Calculations on a 2D slab of PtSn₃S₂Se₆ with TPSS (remark: doubtful: it includes the strain energy of another functional's geometry) yield a mixing energy relative to isostructural Pt₂SSe₃ and Sn₂SSe₃ sheets of -12.04 meV/atom.